First-principles data

PBEsol run on matlockite PbFCl, -3% biaxial strain in the (100) plane (remark: without LO-TO splitting) finished: highest optical phonon frequency at Γ = 298 cm⁻¹